{"formula": "Pm3MgAlS7", "sg": "No. 173", "xc": "r2SCAN shifted to the HSE06 gap", "refractive index at 589 nm (across c)": 2.56, "refractive index at 589 nm (along c)": 2.55}
{"formula": "ReClF3", "sg": "No. 2", "xc": "r2SCAN+rVV10", "quadrupole coupling size (Cl) [MHz]": 23.9, "highest NQR line (Cl) [MHz]": 13.4}